Computed values

Crystal	Space group	System	measured	Functional	Remark	Electron affinity (EA) [eV]
InGaSeTe	Cm, No. 8	isolated sheet, 1L nanosheet	-	PBE+D3(BJ)	-	4.14
tin diselenide (110) surface	I-42d, No. 122	22.3 Å thin film	SnSe2 (P-3m1): electron affinity = 5.18 eV (n-type)	PBE	-	5.04
CsMgCl3	P63/mmc	(10-10) surface, 18.7 Å film	-	PBEsol	-	1.06
3R-MoSSe	-	isolated sheet, 2L	-	LDA	doubtful	3.67
ilmenite-type LiNbO3	R-3	(0001) surface, 14.2 Å film	LiNbO3 (R3c): electron affinity = 1.5 eV	r²SCAN	-	2.57
Hf3SSe5	R3	sheet, 1 layer	-	HSE06@PBE	-	4.58
cadmium bromide	-	isolated sheet	-	WC	-	4.00
Sb2SeTe2	R3m, No. 160	isolated sheet, 3L	-	r²SCAN+D4	doubtful	4.90
Cu2CoO3 (100) surface	Pmmn, No. 59	3.8 Å thin film	-	PBE	not the ground state	5.66
wurtzite aluminum phosphide (11-20) surface	-	3.9 Å thin film	-	HSE06@PBE	-	3.46
indium nitride	-	(110)-cut slab, thickness ≈ 11 Å, B substituted for the outermost In	-	PBE	-	5.82
PbSnSeTe (11-20) surface	R3m, No. 160	8.7 Å thin film	-	revPBE	-	3.64
Sn4PbS3Te2 (11-20) surface	R3m, No. 160	4.3 Å thin film	-	r²SCAN	-	3.44
ScGaZnO4 (11-20) surface	R3m, No. 160	8.2 Å thin film	-	HSE03	-	2.81
beta-BaCu2S2 (100) surface	-	3.9 Å thin film	-	PBEsol	-	1.89
BiInSb2Te6	Cm	sheet, 2 layers	-	PBE+D3	doubtful	4.15
NbWReS6	-	isolated sheet	-	HSE06@PBE	-	4.14
δ-GaSe	P63mc	sheet, 1 layer	GaSe (phase not stated): electron affinity = 3.35 eV	HSE06@PBE	-	3.34
In5NAs4 (11-20) surface	R3m, No. 160	4.2 Å thin film	-	r²SCAN	-	3.79
MoSeTe	C2/m, No. 12	isolated sheet, 1L nanosheet	-	optB86b-vdW	-	4.03
Bi2Sb2S3Te3	-	isolated sheet	-	PBE+D4	-	4.65
B2NP	-	(11-20)-cut slab, about 7 Å thick, orientation given in the ordered crystal's axes, with arsenic in place of the outermost phosphorus	-	PBEsol+D3	-	4.61
SnBiSbTe4	R3m	sheet, 2 layers	-	rev-vdW-DF2	doubtful	4.60
Sc2AlN3 (10-10) surface	P-3m1, No. 164	8.0 Å thin film	-	PBEsol	-	3.16